Ag5NiSn2 (Pm) by SevenNet-0 (machine-learned potential) => bulk modulus 78 GPa
CsGeBrI2 (P4/mmm) by rev-vdW-DF2 => bulk modulus 22 GPa
In3Sb (Fm-3m) by DFT-PBEsol => bulk modulus 48 GPa
Al4AsSb3 (Amm2) by PET-OMAD-S (machine-learned potential) => bulk modulus 53 GPa